Calculated properties

Within HSE, an O vacancy near the interface of amorphous HfO2 on amorphous InGa3Zn2O8 (1.4 Å into the amorphous InGa3Zn2O8 from interface 1) (remark: one site in one model; shallow levels aren't counted; includes a wider rearrangement of the stack; a lower structure may be missing) is found to have a thermodynamically stable charge state for all Fermi levels in the gap of amorphous InGa3Zn2O8 of 2 e.

vacant O site near the boundary between non-crystalline Al2O3 and non-crystalline InGa3Zn2O8 (4.2 Å into the amorphous Al2O3 from interface 1, at a site bonded to 4 Al) was studied in r²SCAN (remark: one site in one model; shallow levels aren't counted; a lower structure may be missing), where its thermodynamically stable charge state for all Fermi levels in the gap of amorphous InGa3Zn2O8 equals 2 e.